DFT results

RPBE//rev-vdW-DF2 predicts that Si2Cl6 adsorbed on Si-terminated TaSi2(10-12) precovered with 6.5 Br per nm² (simulation cell of 1.53 nm² in the surface plane) (remark: the same calculation in rev-vdW-DF2 missed its lab check on clean surfaces) has an adsorption energy (negative if bound) of 0.35 eV and a change in adsorption energy from the clean surface (positive if weaker) of -0.07 eV.
rev-vdW-DF2 with HSE06 band edges predicts that substitutional Si on the Zn site in orthorhombic Mg1 O2 Zn1 [#26] (ordered compound, μi set to the pure elements) (remark: not checked against measurements) has a formation energy with Fermi level in mid gap of -3.87 eV and a most stable charge with Fermi level in mid gap of 2 e.
r2SCAN gives an O atom (bonded to 3 In and 1 Ga; 3.54 Å from the defect) at interstitial H (charge -1; as H on metal; nearest metals In at 1.9 Å, In at 1.9 Å, Ga at 2.6 Å, In at 3.2 Å and Ga at 3.3 Å) in amorphous In-Ga-O with In:Ga = 2:1 (remark: not checked against measurements; a learned potential made the glass; usually not the lowest form at this charge; includes a lasting rearrangement of the glass; without the cell's charged background, about 0.2 eV higher per unit of positive charge; with the core hole its sign may differ) an initial-state O 1s binding-energy shift (relative to its element's mean in the defect-free film) of 0.23 eV and an initial-state O 1s binding-energy shift (relative to the same atom without the defect) of -0.14 eV.
rev-vdW-DF2 gives the reaction 3 HfBr4(g) + 9/2 N2H4(g) → Hf3N4(s) + 3/2 N2(g) + 12 HBr(g) + 2 NH3(g) (remark: this method missed its lab check, putting depositions too far uphill) an electronic reaction energy of 1.92 eV, a reaction free energy with each gas at 1 bar (200 °C) of -4.34 eV, a reaction free energy with each gas at 1 bar (300 °C) of -5.29 eV and a reaction free energy with each gas at 1 bar (400 °C) of -6.25 eV.